DFT results

cubic perovskite rubidium calcium trifluoride, V_F (q = 0), 40-atom simulation cell; r2SCAN; net magnetic moment of the simulation cell (spin only) 1 μB; maximum local spin moment 0.029 μB
HfTiZr2Nb2N6 (Amm2, no. 38); PBEsol; crystallographic density Dx 8.612 g/cm3; average nearest-neighbor distance ⟨dNN⟩ 2.179 Å; cell parameter a 4.435 Å; b 4.434 Å; lattice parameter c 13.31 Å; average bond length from Hf to its 6 closest atoms 2.209 Å
distrontium nitride (11-20) (R-3m, no. 166), film thickness 5.7 Å; PBEsol; average nearest-neighbor distance ⟨dNN⟩ 2.366 Å; film thickness measured between the outermost atomic centers 3.797 Å; shortest nearest-neighbor distance 2.308 Å
Mn3Sn (0001) (P63/mmc, no. 194), film thickness 8.6 Å; PBE; WF 4.40 eV
PbSnO2 (P4/nmm), sheet, 4 layers; PBE+D3; valence band maximum below the vacuum level 3.43 eV
nickel, (110) thin film, approximately 7 Å thick, with Fe on the outermost Ni sites; PBEsol; net magnetization 1.43 μ_B/atom
CuSnAs2 (110) (I-42d, no. 122), film thickness 8.2 Å; rev-vdW-DF2; density of states within about 0.2 eV of the Fermi energy 0.463 states/eV per atom
InSb (P3m1), Si substituting for In, 1 in 18; PBE; cell parameter a 4.686 Å; lattice parameter c 7.621 Å; avg. dopant–NN distance (4 neighbors) 2.682 Å; relative variation of the volume per atom -0.945 %
MgAl3B8 (Pmmm, no. 47), V_Al (q = 0) (site 1 of 2), 48-atom supercell, elemental reference states; PBEsol (remark: doubtful); energy of formation 1.00 eV
Ga4Ta3NbO16 (I-42m, no. 121); r2SCAN; volume 12.1 Å3/atom
SnGe2S3Se3 (P31m, no. 157); PBE+D3(BJ); E_f -0.29 eV atom⁻¹
TiNbSi4 (F222), (110) surface, 4.1 Å film; PBEsol; WF 4.20 eV